HfNbIr₂O₈ [C2/m], N substituting for O (next to 1 Hf and 2 Ir), doped with 12.5% nitrogen
functional: DFT (PBE)
remark: doubtful: the average over energy may be far from the value at the Fermi level itself, and can even change the other way
density of states within about 0.4 eV of the Fermi energy: 0.227 states/eV per atom

SiO₂ [P2₁], (100) surface plane, 13.1 Å thick film
functional: revTPSS
VBM depth below vacuum: 6.51 eV
experimental value: SiO2 (amorphous): ionisation energy = 9.4 eV

ZrFePdSi₂ [I4̄m2]
functional: DFT (PBEsol)
remark: doubtful: it includes the strain energy of another functional's geometry
formation enthalpy: -0.72 eV/atom

Na₄MnN₂S [P4/mmm], neutral Na vacancy (10-fold site), periodic cell with 32 atoms
functional: DFT (PBEsol)
density of states within about 0.4 eV of the Fermi energy: 0.426 states/eV per atom
spin polarization P close to the Fermi level: -0.36 %
maximum atom-resolved spin moment: 0.100 μ_B

YAl₃P₂N₂ [Cm]
functional: SCAN
remark: doubtful: it includes the strain energy of another functional's geometry
formation enthalpy: -1.09 eV/atom

AsI₃ [P3̄1m], 2D form, 4L
functional: r2SCAN meta-GGA
electron affinity (EA): 4.07 eV

WRu3O8 [P2/m]
functional: DFT (PBE)
density of states within about 0.4 eV of the Fermi energy: 0.633 states/eV per atom

ordered Hf₀.₇₅Ti₀.₂₅O₂ [Immm]
functional: DFT-LDA
a: 6.247 Å
b: 6.690 Å
length of lattice vector c: 6.691 Å
ρ: 8.449 g/cm³
avg. NN distance r_NN: 1.995 Å
shortest nearest-neighbor distance: 1.956 Å

InAu2Bi [P-6m2], (11-20) surface, 4.4 Å film
functional: DFT (PBEsol)
work function φ: 4.19 eV

ordered AlP₀.₆As₀.₄ [Imm2], (100) surface plane, 7.9 Å thick film
functional: DFT (PBE)
VBM depth below vacuum: 5.59 eV

Ga₂AlAsSb₂ [P3m1], (112̄0) surface plane, 6.5 Å thick film
functional: revPBE
electron affinity (EA): 4.40 eV

PdNiSi [Amm2], (010) surface plane, 11.2 Å thick film
functional: r2SCAN meta-GGA
remark: doubtful: it includes the strain energy of another functional's geometry
surface energy σ: 1.63 J m⁻²

SnMoSe₂S₂ [Pm]
functional: PBE+D3(BJ)
computed band gap: 0.00 eV

CdI2-type MgBr2 [P-3m1], sheet, 2 layers
functional: r2SCAN+D3(BJ)
VBM depth below vacuum: 7.71 eV

α-Pt₂Si, (100) surface plane, 9.8 Å thick film
functional: PET-OMat-S (machine-learned potential)
surface energy σ: 1.45 J m⁻²

Ga3AlAs4 [Cm], (010) surface, 6.1 Å film
functional: HSE06@PBE
computed band gap: 1.50 eV
experimental value: Ga0.75Al0.25As (alloy, F-43m): band gap = 1.81 eV (film, 300 K, direct, reflectivity)

MgBe₃O₄ [P3m1], (112̄0) surface plane, 5.7 Å thick film
functional: DFT (PBE)
electron affinity (EA): 2.08 eV

As₂O₃ [P2₁/c], 2D form, 2L
functional: PBE+D3(BJ)
avg. NN distance r_NN: 1.818 Å
thickness between the outermost atoms: 6.926 Å
mean layer spacing: 4.420 Å

wurtzite MgTe [P6₃mc], neutral Mg vacancy, periodic cell with 36 atoms
functional: r2SCAN meta-GGA
average outward breathing displacement of the defect's nearest neighbours: -0.050 Å
maximum host-atom displacement: 0.130 Å

GaSb, (110) slab, around 9 angstroms thick, outermost antimony swapped out for phosphorus
functional: PBEsol+D3
VBM depth below vacuum: 4.74 eV

T2-MgAl₂C₂, (101̄1) surface plane, 7.9 Å thick film
functional: PW91
VBM depth below vacuum: 3.59 eV

ordered InTe₀.₂₅Se₀.₂₅S₀.₅ [Cm], 2D form, 1 ML
functional: HSE06@PBE
computed band gap: 2.04 eV

AgBiS [Pnma], Te substituting for S, 1 out of 8
functional: SevenNet-l3i5 (machine-learned potential)
remark: doubtful: it relaxed to a cell whose proportions differ from the given one's by over 8%
substitutional energy: 0.20 eV

BaSr2O3 [P-3m1], (10-10) surface, 12.8 Å film
functional: HSE06@PBE
computed minimum direct band gap: 2.276 eV

TiHfSe4 [P-3m1], Al substituting for Hf, 1 in 4
functional: PET-OMAD-S (machine-learned potential)
remark: doubtful: it includes the strain energy of another functional's geometry
substitutional energy: 2.34 eV

B2 CoAl, (110) surface plane, 12.0 Å thick film
functional: DFT (PBE)
density of states within about 0.2 eV of the Fermi energy: 0.509 states/eV per atom

WMo [Cmmm], (010) surface, 4.5 Å film
functional: DFT (PBE)
avg. NN distance r_NN: 2.585 Å
slab thickness d between the centres of the outermost atoms: 2.165 Å
shortest nearest-neighbor distance: 2.504 Å

GaVC₂ [P6₃mc], (101̄0) surface plane, 11.4 Å thick film
functional: optB88-vdW
VBM depth below vacuum: 4.04 eV

Sc₃Ga₅BAl₃N₁₂ [P31m]
functional: DFT-LDA
V/N: 11.0 Å³/atom

NiSi [Pmmn]
functional: r2SCAN meta-GGA
density of states at the Fermi level: 0.251 states/eV per atom
average Fermi velocity: 6.035 10⁵ m/s

β-WSi₂, vanadium substituting for W, 1 out of 9
functional: DFT (PBEsol)
computed highest occupied to lowest unoccupied eigenvalue gap: 0.000 eV

GeSc₂Se₂Te₂ [R3m], neutral Sc vacancy (next to 3 Se and 3 Te), 28-atom supercell, referenced to the pure elements
functional: rVV10
E_f: 3.15 eV